First-principles data

Task: estimate the HSE06+D3(BJ) result for BiInSe3 (R3m) (at a pressure of 3 GPa).
Answer: average volume per atom 24.2 Å³ per atom

Q: What does r2SCAN+SOC give for AgKTe (P-6m2)?
A: The average volume per atom is 32.4 Å³ per atom.

Q: What does HSE12s give for CaPtSn (P4/nmm)?
A: The average volume per atom is 24.6 Å³ per atom.

Q: What does PET-OMAD-S (machine-learned potential) give for Al3As3Ga2Sb2 (Cm) (+0.5% (001) biaxial strain)?
A: The average volume per atom is 25.2 Å³ per atom.